[DFT-r2SCAN] Na2SrP4O12 (space group P4/nbm): m_e* (∥ ab) = 0.49 mₑ, electron effective mass along [001] = 0.56 mₑ
[DFT-r2SCAN] CaIn2Ge (space group P4/mmm): E_form = -0.34 eV per atom
[r²SCAN+rVV10] Y4Bi2PSe (space group P2/m): optical dielectric constant (real part, 633 nm) = 7.7, imaginary part of the dielectric function at 633 nm = 8.0
[DFT-r2SCAN] Sr2Pd3 (space group Immm): E_form = -0.62 eV per atom